First-principles data

When a 2D form of cupric selenide [P4/nmm, No. 129] (number of layers: 3) is calculated with PBE+D3(BJ), the electron work function is 5.50 eV.
We ran PBEsol on the (001) surface of MnP-type ZrTe [Pnma] (7.0 Å film) (remark: doubtful: it includes the strain energy of another functional's geometry) and found that its surface energy γ is 0.86 J m-2.
When Mg6Te5Se [P31m, No. 157] is calculated with MACE-MPA-0 (machine-learned potential), the bulk modulus K is 36 GPa.
When a 2D form of MgSn2O3 [C2/m, No. 12] (1-layer) is calculated with PBE+D3, the E_vac − E_VBM is 4.59 eV.
We ran PBEsol on Au substituting for Ni in α-NiS [P63/mmc] (8.33% Au) and found that its cell length a is 3.449 Å, its lattice constant c is 5.133 Å, its ⟨d_NN⟩ (dopant site, 8-fold coordination) is 2.552 Å and its ΔV/V (per-atom volumes) is 3.722 %.
We ran PBE on Cd4TeSe3 [P-43m, No. 215] and found that its bulk modulus K is 43 GPa.
We ran PBE on Cu substituting for Zn in CdHgZnS3 [P3m1] (under +2% of biaxial strain in the (0001) plane (on the ordered crystal's own axes), 1 in 4) and found that its cell length a is 4.170 Å, its lattice constant c is 9.854 Å, its ⟨d_NN⟩ (dopant site, 4-fold coordination) is 2.409 Å and its ΔV/V (per-atom volumes) is -0.669 %.
When ZnI2O6 [P3, No. 143] is calculated with PBE+D3(BJ), the cell length a is 5.604 Å and the volumetric mass density is 5.361 g/cm^3. Measurements on ZnI2O6 (phase not stated) find a density of 5.063 g/cm³ (278 K).
We ran spline MEAM (force field) on the (110) surface of Ta [Im-3m] (7.0 Å film) and found that its surface energy γ is 2.56 J m-2. Measurements on Ta (Im-3m) find a mean surface energy of 2.5 J/m² (solid at melting point).
We ran PW91 on Tl2CdGeTe4(100) surface [I-42m, No. 121] (4.2 Å thick film) (remark: doubtful: it includes the strain energy of another functional's geometry) and found that its surface energy γ is 0.22 J m-2.
We ran SCAN on cubic strontium disilicide(001) surface (4.9 Å thick film) (remark: doubtful: it includes the strain energy of another functional's geometry) and found that its surface energy γ is 0.92 J m-2.
When a sheet of Ga8Se5S3 [Cm] (2 layers) is calculated with HSE06@PBE, the theoretical bandgap energy is 2.44 eV.
When CoPtNi2Si4 [Pm, No. 6] is calculated with PBEsol, the bulk modulus K is 195 GPa.
When the (0001) surface of alpha-quartz SiO2 [P3121] (9.1 Å film) is calculated with LDA (remark: doubtful: it includes the strain energy of another functional's geometry), the surface energy γ is 2.62 J m-2. Experiment gives SiO2 (quartz, P3121) a mean surface energy of 0.78 J/m² (powder).
We ran LDA on an In_Si center (site 3 of 3) in Si5C3Ge2 [I-4m2, No. 119] (dopant: In, 20%) and found that its DOS within ~0.4 eV of E_F is 0.135 states/eV per atom.
We ran PBEsol on the (110) surface of fluorite-type PtAl2 [Fm-3m] (10.4 Å film) and found that its DOS within ~0.2 eV of E_F is 0.457 states/eV per atom.